When YTiRu$_{2}$ (P4/mmm, No. 123) is calculated with vdW-DF-cx, the volume is 16.5 Å³/atom. We ran DFT (LDA) on ZrPtNi$_{4}$ (F$\bar{4}$3m, No. 216) (under an applied pressure of 2.5 GPa) and found that its density of states within about 0.2 eV of the Fermi level is 1.045 states/eV per atom. When PdAu3N (Pm-3m) is calculated with DFT-PBEsol, the phonon-limited resistivity at 300 K is 53.3 μΩ cm. We ran r2SCAN+SOC on Y3Zn2In (P4/mmm) and found that its density of states within about 0.4 eV of the Fermi level is 0.660 states/eV per atom.